DFT results

Al₃PAsSb in P3m1, no. 156 by r²SCAN+rVV10 => computed band gap 0.74 eV